When MnCoZn2 in I4/mmm is calculated with SevenNet-l3i5 (machine-learned potential) (remark: doubtful: it relaxed to a cell whose proportions differ from the given one's by over 8%), the B$_0$ is 149 GPa.
We ran rVV10 on a neutral Br-site vacancy (site 1 of 3) in MoBr$_4$ (molybdenum tetrabromide) in #12 (periodic cell with 30 atoms) (remark: doubtful: the moment doesn't fit the electron count, so bands are partly filled on this k-mesh) and found that its calculated highest occupied to lowest unoccupied eigenvalue gap is 0.000 eV.